First-principles data

* RuSb2O6 (P42/mnm): HSE calculated electronic band gap 0.0 eV
* La2TiZnAs2O2 (P-4m2, tetragonal): r²SCAN bare plasma frequency ωpl 1.89 eV, √⟨v_F²⟩ 2.34 ×10⁵ m/s, product of resistivity and mean free path 33.6 ×10⁻¹⁶ Ω m², minimum plasma energy ħω_p 0.43 eV, maximum Drude plasma frequency 2.29 eV, ρ0λ along the best axis 22.9 ×10⁻¹⁶ Ω m²